{"formula": "In3GaAs2Sb2", "sg": "R3m, rhombohedral", "xc": "PET-OMAD-S (machine-learned potential)", "heat of formation [eV atom⁻¹]": -0.1}